formula, case, method, remark, log₁₀ of the surface reaction probability per collision from the gas phase at 300 °C
"bond-breaking step MoOCl4* → MoCl4* + O* on aluminum-precovered molybdenum (110), 14.3 Al nm⁻²", slab cell with a surface area of 1.12 nm², harmonic transition-state theory on rev-vdW-DF2, "this method missed its lab check on clean surfaces' barriers; the saddle has no imaginary mode on a rigid slab; may be too fast, as any rise to the separated fragments isn't counted", 0.0